α-aluminum(III) oxide (space group R-3c, #167), defect pair of Al-site Hf and Al-site La, charge 0, spin 1/2, about C3 symmetry, nucleus: Hf with 6 O at 2.06 to 2.11 Å, part of the defect and with the most spin by HSE (remark: hardly checked against measurements for such a metal; the orbital term is left out, and may be large; the isotropic part lacks core polarization) → isotropic ¹⁷⁷Hf hyperfine coupling a 8.02 MHz, axial ¹⁷⁷Hf hyperfine coupling b (A∥ = a + 2b) 9.03 MHz